DFT results

We ran r²SCANh on Mg11BeSnSi11As24 in P1 and found that its energy relative to competing phases is 13 meV per atom.
When a (110)-oriented surface of Mg2PdAg in Fm-3m (sites: 1) is calculated with RPA, on RPBE's structures, the RPA adsorption energy of H is -0.16 eV.
We ran r²SCAN+rVV10 on LiCaAs in P6_3mc and found that its cell volume per atom is 20.1 Å3/atom.
We ran DFT-r2SCAN on La4Pd3O10 in C2/m and found that its density is 6.92 g/cc, its energy relative to competing phases is 155 meV per atom, its cohesive energy is 5.63 eV atom⁻¹ and its N(EF) is 0.24 per eV per atom.
We ran DFT-r2SCAN on a (0001)-oriented surface of Mg2WMoN4 in P-6m2 and found that its surface energy is 2.70 J m⁻².
We ran the study of a defect (r²SCAN, against HSE06's band edges) on argon at an interstitial site in ZnSiN2 in P-4m2 and found that its defect formation energy for a midgap Fermi level, minimized over the allowed atomic chemical potentials is 10.80 eV and its formation energy of the interstitial with the Fermi level at midgap, referenced to the pure element is 10.80 eV.
We ran DFT-r2SCAN on Th3MnSi5 in Fdd2 and found that its shear modulus G is 60 GPa and its elastic modulus (E) is 151 GPa.
We ran DFT-r2SCAN on Sn7Nb12O44 in P-1 and found that its B0 is 137 GPa.
When Ac2O3 in P-3m1 is calculated with DFT-r2SCAN, the B0 is 108 GPa.
When La3Cu5 in Cmcm is calculated with DFT-r2SCAN, the B0 is 53 GPa.
We ran DFT-r2SCAN on NbWSi in P-62m and found that its B0 is 244 GPa.
We ran DFT-PBEsol on a (10-10)-oriented surface of Ta2C in P6_3mc and found that its WF is 4.42 eV.